Simulation summary

- adsorbate-free Si(001)-(2×1), reaction SiH2Cl2(g) → SiH2Cl* + Cl* (dissociative adsorption; the two halves go to the two atoms of one dimer) at whichever two nearby dimer atoms give the lowest path (bare Si and bare Si), surface cell area 2.36 nm²: transition-state theory on HSE06-D3(BJ)//r2SCAN+rVV10 (remark: r2SCAN+rVV10 missed its lab check on barriers) log10 k (s⁻¹) for barrier crossing from the adsorbed state, 800 °C 11.7, log10 k (s⁻¹) for barrier crossing from the adsorbed state, 1000 °C 11.7
- clean Si(001) (2×1) with two atomic layers of Ge on top, reaction Ge2H6(g) → GeH3* + GeH3* (dissociative adsorption; the two halves go to facing atoms of two dimer rows) at whichever two nearby dimer atoms give the lowest path (bare Ge and bare Ge), surface cell area 2.36 nm²: transition-state theory on rev-vdW-DF2//r2SCAN+rVV10 (remark: r2SCAN+rVV10 missed its lab check on barriers) log10 k (s⁻¹) for barrier crossing from the adsorbed state, 800 °C 8.9, log10 k (s⁻¹) for barrier crossing from the adsorbed state, 1000 °C 9.4
- a-SiO2 with 4.1 OH/nm², etch step (*O)3SiF + HF(g) + H2O(g) → (*O)2SiF2 + *OH + H2O(g) (HF breaking the Si-O back bond, with H2O as the proton's relay), initial Si site coordination: 1 F at 1.59 Å + 3 O at 1.60/1.62/1.63 Å, A_cell = 1.45 nm²: transition-state theory on RPBE//r2SCAN+rVV10 (remark: r2SCAN+rVV10 missed its lab check on barriers; a higher saddle may lie on the way; one patch of a glass that a learned potential made; one site of one small amorphous model; the reference surface relaxed to a lower form; the surface is metastable, as it has a lower form) log10 k (k in s⁻¹) at 25 °C, starting from the adsorbed state -2.3, log10 k (k in s⁻¹) at 250 °C, starting from the adsorbed state 3.5, log10 k (k in s⁻¹) at 600 °C, starting from the adsorbed state 6.6